DFT results

With r2SCAN, we obtain for AlRhFeHf (No. 216) (at 600 kelvin) a median mean free path (MFP) of heat-conducting phonons of 54 nm, a median group velocity of heat-carrying phonons of 3.0 km s⁻¹ and a median phonon lifetime (heat-carrying modes) of 15 ps.
With r2SCAN+rVV10, we obtain for BaYAgTe3 (Cmcm) (at 300 K) a median mean free path (MFP) of heat-conducting phonons of 22 nm, a median group velocity of heat-carrying phonons of 1.7 km s⁻¹ and a median phonon lifetime (heat-carrying modes) of 13 ps.